Computed values

At the PBEsol+DMFT level, Ba₃MnSb₂O₆ (P3̄m1) (at 3 GPa) shows a largest lasting moment of a d shell in the paramagnet of 4.737 μB and a largest instantaneous moment of a d shell of 4.766 μB.
At the PBEsol+DMFT level, the V-Au compound V₂Au (I4/mmm) shows a largest lasting moment of a d shell in the paramagnet of 0.266 μB, a largest instantaneous moment of a d shell of 1.960 μB and a mass enhancement of the quasiparticles of 1.379.
At the PBEsol+DMFT level, K₂VCl₅Br (I4mm) (at the lattice parameters of Tl₂VCl₅Br) shows a largest lasting moment of a d shell in the paramagnet of 1.074 μB and a largest instantaneous moment of a d shell of 1.680 μB.
According to PBEsol+DMFT, vanadium sulfide (V₅S₆) (P3̄1c) has a largest lasting moment of a d shell in the paramagnet of 0.696 μB, a largest instantaneous moment of a d shell of 1.971 μB and a mass enhancement of the quasiparticles of 1.615.
At the PBEsol+DMFT level, vanadium platinum germanide (VPt₇Ge₂) (I4/mmm) shows a largest lasting moment of a d shell in the paramagnet of 0.957 μB, a largest instantaneous moment of a d shell of 2.074 μB and a mass enhancement of the quasiparticles of 1.436.
At the PBEsol+DMFT level, MnP2Se2 (P-3m1) shows a largest lasting moment of a d shell in the paramagnet of 3.009 μB and a largest instantaneous moment of a d shell of 3.305 μB.
At the PBEsol+DMFT level, strontium yttrium iron oxide (SrYFe₂O₅) (P4/mmm) shows a largest lasting moment of a d shell in the paramagnet of 4.117 μB and a largest instantaneous moment of a d shell of 4.180 μB.
According to PBEsol+DMFT, the Sc-Co-Pt compound Sc₃CoPt₂ (P4/mmm) (at 12 GPa) has a largest lasting moment of a d shell in the paramagnet of 0.376 μB, a largest instantaneous moment of a d shell of 1.467 μB and a mass enhancement of the quasiparticles of 1.333.
At the PBEsol+DMFT level, iron palladium antimonide (FePd₅Sb) (P4/mmm) (ε_[110] = -0.75%, uniaxial) shows a largest lasting moment of a d shell in the paramagnet of 3.054 μB and a largest instantaneous moment of a d shell of 3.146 μB.
At the PBEsol+DMFT level, the Cr-Ga compound CrGa₂ (P6/mmm) shows a largest lasting moment of a d shell in the paramagnet of 3.107 μB and a largest instantaneous moment of a d shell of 3.474 μB.
At the PBEsol+DMFT level, strontium chromium tantalum oxide (Sr₂CrTaO₆) (I4/m) (remark: not the ground state) shows a largest lasting moment of a d shell in the paramagnet of 2.891 μB and a largest instantaneous moment of a d shell of 3.041 μB.
At the PBEsol+DMFT level, the Co-Pt-Cu compound Co₃PtCu (R3m) (at 7.5 GPa) shows a largest lasting moment of a d shell in the paramagnet of 1.181 μB, a largest instantaneous moment of a d shell of 1.736 μB and a mass enhancement of the quasiparticles of 2.692.
According to PBEsol+DMFT, the Zr-Cr-Al compound ZrCrAl₆ (P4/mmm) has a largest lasting moment of a d shell in the paramagnet of 1.833 μB and a largest instantaneous moment of a d shell of 2.599 μB.
According to PBEsol+DMFT, vanadium gold nitride (V₃AuN) (Pm3̄m) has a largest lasting moment of a d shell in the paramagnet of 0.477 μB, a largest instantaneous moment of a d shell of 1.933 μB and a mass enhancement of the quasiparticles of 1.575.
At the PBEsol+DMFT level, scandium nickel oxide (Sc₂Ni₂O₇) (Fd3̄m) shows a largest lasting moment of a d shell in the paramagnet of 0.000 μB and a largest instantaneous moment of a d shell of 1.197 μB.
According to PBEsol+DMFT, strontium iron niobium oxide (Sr₂FeNbO₆) (C2/m) (ε = +2.4% along [010], all other strain components zero) (remark: not the ground state) has a largest lasting moment of a d shell in the paramagnet of 4.691 μB and a largest instantaneous moment of a d shell of 4.720 μB.
According to PBEsol+DMFT, vanadium nitride (V₆N) (P3̄1m) (at the lattice parameters of Mn₆N) has a largest lasting moment of a d shell in the paramagnet of 0.197 μB, a largest instantaneous moment of a d shell of 1.815 μB and a mass enhancement of the quasiparticles of 1.264.
At the PBEsol+DMFT level, L12 CrPd3 (Pm-3m) shows a largest lasting moment of a d shell in the paramagnet of 4.166 μB and a largest instantaneous moment of a d shell of 4.282 μB.
According to PBEsol+DMFT, delta-MoN (P6₃mc) has a largest lasting moment of a d shell in the paramagnet of 0.096 μB, a largest instantaneous moment of a d shell of 1.652 μB and a mass enhancement of the quasiparticles of 1.116.
At the PBEsol+DMFT level, CoCu2 (P-3m1) (-1.5% biaxial strain in the (0001) plane) shows a largest lasting moment of a d shell in the paramagnet of 0.846 μB, a largest instantaneous moment of a d shell of 1.598 μB and a mass enhancement of the quasiparticles of 2.423.
At the PBEsol+DMFT level, Hf3NbC2Si2 (P-3m1) (P-3m1 order with 17% unlike pairs) shows a largest lasting moment of a d shell in the paramagnet of 0.139 μB, a largest instantaneous moment of a d shell of 1.697 μB and a mass enhancement of the quasiparticles of 1.035.
At the PBEsol+DMFT level, CoRuAl (P3m1) shows a largest lasting moment of a d shell in the paramagnet of 0.859 μB, a largest instantaneous moment of a d shell of 1.664 μB and a mass enhancement of the quasiparticles of 1.866.
At the PBEsol+DMFT level, CuPdN2 (I-42d) shows a largest lasting moment of a d shell in the paramagnet of 0.063 μB, a largest instantaneous moment of a d shell of 1.251 μB and a mass enhancement of the quasiparticles of 1.067.
At the PBEsol+DMFT level, the Y-Fe-Cd compound YFeCd₅ (P4/mmm) ((110) plane strained biaxially by -0.8%) (remark: not the ground state) shows a largest lasting moment of a d shell in the paramagnet of 2.161 μB and a largest instantaneous moment of a d shell of 2.390 μB.
According to PBEsol+DMFT, hafnium zirconium vanadium nitride (HfZrV₆N₈) (Fmmm) has a largest lasting moment of a d shell in the paramagnet of 0.768 μB, a largest instantaneous moment of a d shell of 1.897 μB and a mass enhancement of the quasiparticles of 1.880.
At the PBEsol+DMFT level, the Mn-Fe-Co compound MnFe₃Co (I4mm) shows a largest lasting moment of a d shell in the paramagnet of 2.592 μB and a largest instantaneous moment of a d shell of 3.038 μB.
According to PBEsol+DMFT, the La-Pd-Ga compound LaPd₄Ga (Cmmm) has a largest lasting moment of a d shell in the paramagnet of 0.021 μB, a largest instantaneous moment of a d shell of 0.710 μB and a mass enhancement of the quasiparticles of 1.017.
According to PBEsol+DMFT, RuFeIr6 (P4/mmm) has a largest lasting moment of a d shell in the paramagnet of 1.157 μB, a largest instantaneous moment of a d shell of 2.148 μB and a mass enhancement of the quasiparticles of 1.449.
At the PBEsol+DMFT level, Ti₂FeIr₂CoAl₂ (P4̄m2) shows a largest lasting moment of a d shell in the paramagnet of 0.594 μB, a largest instantaneous moment of a d shell of 1.657 μB and a mass enhancement of the quasiparticles of 1.839.
According to PBEsol+DMFT, terbium manganese antimonide (TbMnSb₂) (P4/nmm) has a largest lasting moment of a d shell in the paramagnet of 3.405 μB and a largest instantaneous moment of a d shell of 3.573 μB.
At the PBEsol+DMFT level, cubic perovskite SrNbO₃ (at 15 GPa) shows a largest lasting moment of a d shell in the paramagnet of 0.117 μB, a largest instantaneous moment of a d shell of 1.486 μB and a mass enhancement of the quasiparticles of 1.176.
At the PBEsol+DMFT level, Ti3VAl2N2 (P3m1) shows a largest lasting moment of a d shell in the paramagnet of 0.313 μB, a largest instantaneous moment of a d shell of 1.869 μB and a mass enhancement of the quasiparticles of 1.247.